We ran r2SCAN on CrNb4S8 (No. 194) and found that its field gradient Vzz (Cr) is -1.49 ×10²¹ V/m², its field gradient's asymmetry (Cr) is 0.09, its quadrupole coupling size (Cr) is 5.39 MHz and its highest NQR line (Cr) is 2.70 MHz.
We ran r2SCAN on V12Ge3P (Pmmm) and found that its nearest neighbours (V–V) is 2.28 Å, its nearest neighbours (V–P) is 2.57 Å and its nearest neighbours (V–Ge) is 2.63 Å.
When BaGe2Br6 (C2/m) is calculated with r²SCAN+rVV10, the volume is 33.6 Å³/atom.
When Am(BF4)3 (No. 176) is calculated with r2SCAN, the energy of formation is -3.30 eV/atom.
We ran r²SCAN+rVV10 shifted to the HSE06 gap on C9H19AlN2 (No. 59) and found that its refractive index at long wavelengths is 1.68, its electronic permittivity is 2.83, its refractive index at 589 nm is 1.73, its birefringence at long wavelengths is 0.232, its birefringence at 589 nm is 0.317 and its Abbe number is 14.
We ran r²SCAN shifted to the HSE06 gap on Na4RuN3 (No. 9) and found that its refractive index at 589 nm (along b) is 1.86, its refractive index at 589 nm (at 16° from c) is 2.03 and its refractive index at 589 nm (at 41° from a) is 2.36.
We ran r²SCAN+rVV10 shifted to the HSE06 gap on IOF3 (P212121) and found that its refractive index at 589 nm (along a) is 1.83, its refractive index at 589 nm (along b) is 1.79 and its refractive index at 589 nm (along c) is 1.88.
When ZnNi3O7 (No. 148) is calculated with r²SCAN+U, the hole mass (in the ab plane) is 33 m_e and the hole mass (along c) is 21 m_e.
We ran r2SCAN on RbFeNbS3 (No. 11) and found that its mean Bader charge (Rb) is 0.82 e, its mean Bader charge (Fe) is 0.66 e, its mean Bader charge (Nb) is 1.76 e and its mean Bader charge (S) is -1.08 e.
When Ba8IrAu2 (No. 12) is calculated with r2SCAN, the theoretical band gap with spin-orbit coupling is 0.00 eV.
We ran r²SCAN+rVV10 shifted to the HSE06 gap on Pb3Te2I2 (C2/m) and found that its refractive index at 589 nm (at 22° from c) is 3.60, its refractive index at 589 nm (at 13° from a) is 4.61 and its refractive index at 589 nm (along b) is 5.55.
We ran r2SCAN on V2GaSn2 (No. 64) and found that its states at the Fermi level per eV per atom of its element (V 3d) is 0.57, its states at the Fermi level per eV per atom of its element (Ga 4s) is 0.019, its states at the Fermi level per eV per atom of its element (Ga 4p) is 0.047, its states at the Fermi level per eV per atom of its element (Sn 5s) is 0.019 and its states at the Fermi level per eV per atom of its element (Sn 5p) is 0.11.
We ran r2SCAN on Ra2CdReO6 (Fm-3m) and found that its energy above hull is 0.0 meV/atom, its cohesive energy is 5.13 eV/atom, its density is 9.37 g/cm³ and its formation energy with spin-orbit coupling is -2.269 eV/atom.
We ran r2SCAN on Rb3ScNb2O8 (P-3m1) and found that its quadrupole coupling size (Nb) is 19.5 MHz and its highest NQR line (Nb) is 3.25 MHz.
We ran r2SCAN on YOF (No. 62) and found that its elastic constant (C44) is 59.4 GPa, its elastic constant (C55) is 58.4 GPa and its elastic constant (C66) is 114 GPa.
When Pd8InSb2 (No. 12) is calculated with r2SCAN, the unscreened plasma energy of free electrons is 4.58 eV, the least unscreened plasma energy over polarisations is 4.07 eV, the plasmonic quality −ε1/ε2 at 633 nm is 0.32, the sunlight absorbed by an opaque piece is 37 %, the daylight through a 10 nm film is 26 % and the width of hyperbolic range is 0.00 eV.